Simulation summary

| Compound | Case | Method | Remark | Result |
|---|---|---|---|---|
| amorphous In-Ga-Zn oxide (In:Ga:Zn = 3:1:1) | O atom (bonded to 4 In; 3.17 Å from the defect) at an O vacancy (charge 0; the missing O was bonded to 2 In, 1 Ga and 1 Zn; nearest metals In at 1.4 Å, Ga at 1.7 Å, Zn at 2.5 Å, In at 2.5 Å and In at 3.7 Å) | LAK on r²SCAN geometries | such values missed their lab check; a learned potential made the glass | oxygen-17 quadrupolar coupling C_Q 4.84 MHz |
| amorphous In-Ga-Zn oxide (In:Ga:Zn = 1:3:2) | O atom (bonded to 2 In and 1 Ga at 1.80 to 2.08 Å), defect-free, quenched sample 5 | r²SCAN | such values missed their lab check; a learned potential made the glass | oxygen-17 quadrupolar coupling C_Q 5.38 MHz; asymmetry parameter η of the electric field gradient tensor 0.56 |
| a-InGaZnO4 obtained at a quenching rate of 270 K ps⁻¹ | O atom (bonded to 1 In, 2 Ga and 1 Zn; 2.62 Å from the defect) at an O vacancy holding one H (charge +1; as H on metal; the missing O was bonded to 2 In and 1 Ga; nearest metals Ga at 1.9 Å, In at 2.3 Å, In at 2.6 Å, Zn at 2.8 Å and In at 3.1 Å) | HSE06 on r²SCAN geometries | such values missed their lab check; a learned potential made the glass | oxygen-17 quadrupolar coupling C_Q 3.05 MHz |
| non-crystalline In–Ga–Zn oxide with [In]:[Ga]:[Zn] = 1:1:2 | O atom (bonded to 1 Ga and 3 Zn at 1.88 to 2.15 Å), defect-free, melt-quenched sample 4 | HSE06 on r²SCAN geometries | such values missed their lab check; a learned potential made the glass | oxygen-17 quadrupolar coupling C_Q 2.66 MHz |
| non-crystalline In–Ga–Zn oxide with [In]:[Ga]:[Zn] = 4:1:1 | O atom (bonded to 2 In and 1 Ga; 2.68 Å from the defect) at an O vacancy holding two H (charge +2; as one H on metal and a hydroxyl; the missing O was bonded to 3 In and 1 Ga; nearest metals In at 2.2 Å, In at 2.2 Å, In at 2.3 Å, Ga at 2.4 Å and In at 3.1 Å) | HSE06 on r²SCAN geometries | such values missed their lab check; a learned potential made the glass | oxygen-17 quadrupolar coupling C_Q 5.50 MHz |
| non-crystalline In–Ga–Zn oxide with [In]:[Ga]:[Zn] = 2:2:1 | O atom (bonded to 1 In and 3 Ga at 1.86 to 2.29 Å), defect-free, melt-quenched sample 1 | r²SCAN | such values missed their lab check; a learned potential made the glass | oxygen-17 quadrupolar coupling C_Q -1.73 MHz; asymmetry parameter η of the electric field gradient tensor 0.18 |
| amorphous Ga2O3 | O atom (bonded to 3 Ga; 3.12 Å from the defect) at interstitial H (charge +1; as a hydroxyl; nearest metals Ga at 2.4 Å, Ga at 2.5 Å, Ga at 2.8 Å, Ga at 3.3 Å and Ga at 3.3 Å) | HSE06 on r²SCAN geometries | such values missed their lab check; a learned potential made the glass; includes a lasting rearrangement of the glass | oxygen-17 quadrupolar coupling C_Q 5.71 MHz |
| amorphous indium gallium oxide with an atomic In:Ga ratio of 2:1 | O atom (bonded to 2 In and 1 Ga; 2.80 Å from the defect) at interstitial H (charge -1; as a hydroxyl; nearest metals Ga at 2.4 Å, In at 2.4 Å, Ga at 2.4 Å, In at 2.7 Å and Ga at 2.7 Å) | LAK on r²SCAN geometries | such values missed their lab check; a learned potential made the glass; the structure isn't a minimum in HSE06; metals trap two of the electrons, and in HSE06 such forms are almost never as stable as charge +1 | oxygen-17 quadrupolar coupling C_Q 3.35 MHz |
| amorphous gallium zinc oxide with an atomic Ga:Zn ratio of 2:1 | O atom (bonded to 2 Ga and 2 Zn; to 2 Ga and 1 Zn without the defect; 2.82 Å from the defect) at an O vacancy (charge +2; the missing O was bonded to 2 Ga and 2 Zn; nearest metals Ga at 1.8 Å, Zn at 2.3 Å, Zn at 2.6 Å, Ga at 2.6 Å and Zn at 3.0 Å) | LAK on r²SCAN geometries | such values missed their lab check; a learned potential made the glass; includes a lasting rearrangement of the glass | oxygen-17 quadrupolar coupling C_Q -2.80 MHz |
| amorphous In-Ga oxide (In:Ga = 1:1) | O atom (bonded to 2 In and 1 Ga; 2.89 Å from the defect) at an O vacancy holding one H (charge +1; as H on metal; the missing O was bonded to 2 In and 1 Ga; nearest metals Ga at 1.7 Å, In at 2.1 Å, In at 2.8 Å, Ga at 3.1 Å and Ga at 3.2 Å) | HSE06 on r²SCAN geometries | such values missed their lab check; a learned potential made the glass | oxygen-17 quadrupolar coupling C_Q 5.65 MHz |
| In2O3 with an amorphous structure | O atom (bonded to 4 In; 3.52 Å from the defect) at an O vacancy (charge +2; the missing O was bonded to 4 In; nearest metals In at 2.1 Å, In at 2.2 Å, In at 2.3 Å, In at 2.7 Å and In at 3.5 Å) | HSE06 on r²SCAN geometries | such values missed their lab check; a learned potential made the glass; the structure isn't a minimum in HSE06; includes a lasting rearrangement of the glass; the sign means little, as η is near 1 | oxygen-17 quadrupolar coupling C_Q -3.16 MHz |
| non-crystalline In–Ga–Zn oxide with [In]:[Ga]:[Zn] = 10:1:1 | O atom (neighbours Zn at 1.95 Å (which has 4 O), In at 2.13 Å (4 O), In at 2.17 Å (5 O), In at 2.29 Å (5 O); 2.46 Å from the defect) at an O vacancy holding one H (charge +1; as H on metal; the missing O was bonded to 3 In; nearest metals In at 1.8 Å, In at 2.2 Å, In at 2.3 Å, In at 3.2 Å and In at 3.6 Å) | HSE06 on r²SCAN geometries | such values missed their lab check; a learned potential made the glass | oxygen-17 quadrupolar coupling C_Q 2.16 MHz; asymmetry parameter η of the electric field gradient tensor 0.17 |
| non-crystalline In–Ga–Zn oxide with [In]:[Ga]:[Zn] = 4:2:3 | O atom (bonded to 2 In and 1 Zn; to 3 In and 1 Zn without the defect; 3.25 Å from the defect) at interstitial H (charge -1; as H on metal; nearest metals In at 1.8 Å, Zn at 1.8 Å, Ga at 2.8 Å, In at 2.9 Å and Zn at 3.0 Å) | LAK on r²SCAN geometries | such values missed their lab check; a learned potential made the glass; usually not the lowest form at this charge | oxygen-17 quadrupolar coupling C_Q 2.21 MHz |
| non-crystalline In–Ga–Zn oxide with [In]:[Ga]:[Zn] = 5:1:3 | O atom (bonded to 2 In and 2 Zn; 3.28 Å from the defect) at an O vacancy holding one H (charge +1; as H on metal; the missing O was bonded to 2 In and 2 Zn; nearest metals Zn at 1.7 Å, In at 2.5 Å, In at 2.7 Å, Zn at 2.8 Å and Ga at 3.1 Å) | HSE06 on r²SCAN geometries | such values missed their lab check; a learned potential made the glass; includes a lasting rearrangement of the glass | oxygen-17 quadrupolar coupling C_Q 3.36 MHz |
| amorphous gallium zinc oxide with an atomic Ga:Zn ratio of 5:1 | O atom (bonded to 2 Ga and 1 Zn; 3.70 Å from the defect) at an O vacancy holding one H (charge -1; as H on metal; the missing O was bonded to 2 Ga and 2 Zn; nearest metals Ga at 1.4 Å, Ga at 1.7 Å, Ga at 2.1 Å, Ga at 3.0 Å and Ga at 3.6 Å) | HSE06 on r²SCAN geometries | such values missed their lab check; a learned potential made the glass; metals trap two of the electrons, and in HSE06 such forms are almost never as stable as charge +1 | oxygen-17 quadrupolar coupling C_Q 5.99 MHz |
| amorphous indium gallium oxide with an atomic In:Ga ratio of 1:5 | O atom (bonded to 2 In and 1 Ga at 1.80 to 2.13 Å), defect-free, melt-quenched sample 2 | r²SCAN with semicore states | such values missed their lab check; a learned potential made the glass | oxygen-17 quadrupolar coupling C_Q 5.87 MHz |
| amorphous In-Ga-Zn oxide (In:Ga:Zn = 2:1:1) | O atom (bonded to 2 In and 1 Ga at 1.85 to 2.14 Å), defect-free, quenched sample 3 | r²SCAN | such values missed their lab check; a learned potential made the glass | oxygen-17 quadrupolar coupling C_Q 4.30 MHz; asymmetry parameter η of the electric field gradient tensor 0.25 |
| non-crystalline In–Ga–Zn oxide with [In]:[Ga]:[Zn] = 2:1:3 | O atom (bonded to 2 In and 2 Zn; 3.13 Å from the defect) at interstitial H (charge +1; as a hydroxyl; nearest metals Zn at 2.5 Å, Zn at 2.5 Å, In at 2.7 Å, Zn at 2.7 Å and In at 3.0 Å) | HSE06 on r²SCAN geometries | such values missed their lab check; a learned potential made the glass; the sign means little, as η is near 1 | oxygen-17 quadrupolar coupling C_Q -1.27 MHz |
| amorphous In-Ga-Zn oxide (In:Ga:Zn = 3:1:2) | O atom (bonded to 2 In, 1 Ga and 1 Zn at 1.85 to 2.34 Å), defect-free, quenched sample 6 | HSE06 on r²SCAN geometries | such values missed their lab check; a learned potential made the glass | oxygen-17 quadrupolar coupling C_Q -2.24 MHz |
| amorphous indium zinc oxide with an atomic In:Zn ratio of 1:1 | O atom (neighbours In at 2.05 Å (which has 5 O), In at 2.09 Å (5 O), In at 2.17 Å (6 O); 2.53 Å from the defect) at an O vacancy holding one H (charge +1; as H on metal; the missing O was bonded to 4 In; nearest metals In at 2.1 Å, In at 2.2 Å, In at 2.2 Å, In at 2.4 Å and Zn at 3.5 Å) | HSE06 on r²SCAN geometries | such values missed their lab check; a learned potential made the glass | oxygen-17 quadrupolar coupling C_Q -3.80 MHz; asymmetry parameter η of the electric field gradient tensor 0.57 |
| amorphous In-Zn oxide (In:Zn = 2:1) | O atom (bonded to 4 In at 2.12 to 2.22 Å), defect-free, quenched sample 1 | LAK on r²SCAN geometries | such values missed their lab check; a learned potential made the glass | oxygen-17 quadrupolar coupling C_Q -2.41 MHz |